H4IrLi3 in Cmcm, No. 63; r2SCAN meta-GGA; r2SCAN gap without SOC 0.35 eV
double perovskite FeLaNaO6W; HSE06 hybrid DFT; max abs(m) in Fe atomic spheres 3.43 Bohr magnetons
zinc metaarsenite in P42/mbc, No. 135; r2SCAN meta-GGA; Vzz at the Zn nucleus 7.00 ×10²¹ V/m²; quadrupole asymmetry parameter for zinc 0.38; magnitude of e²qQ/h at the Zn site 20.6 MHz; highest Zn NQR frequency 6.03 MHz; Vzz at the As nucleus -28.4 ×10²¹ V/m²; quadrupole asymmetry parameter for arsenic 0.13
C9H9BrO3 in P21, No. 4; r²SCAN+rVV10; Br 4p PDOS per atom integrated over occupied states 5.0; VBM-referenced center of mass of the occupied Br 4p partial DOS -2.34 eV
K3AsO3Se in P21/m; r2SCAN meta-GGA; n-type DOS effective mass 0.47 mₑ; effective density of states for electrons at T = 300 K 8.2e+18 cm⁻³; spacing of the two lowest CBs 0.75 eV; hole effective mass mh* 10 mₑ; m*_DOS,h 9.8 mₑ; valence band effective density of states Nv at 300 K 7.6e+20 cm⁻³
HfMgO6Te in P-31c, No. 163; r2SCAN meta-GGA; magnitude of e²qQ/h at the O site 6.54 MHz; highest O NQR frequency 1.90 MHz
AlAu2Ca in R-3m, No. 166; r2SCAN meta-GGA; unscreened Drude plasma energy 6.77 eV; smallest principal value of unscreened ħω_p 4.00 eV; lowest plasmon excitation energy 8.53 eV; plasmonic quality factor −ε1/ε2 at 633 nm 1.4; solar absorptance of an opaque sample 31 %; luminous transmittance of a 10 nm thick film 52 %
Mg6PdZn in I4/mmm, No. 139; r2SCAN meta-GGA; Pd 4d contribution to N(EF) in states per eV per Pd atom 0.12; Zn 3d contribution to N(EF) in states per eV per Zn atom 0.004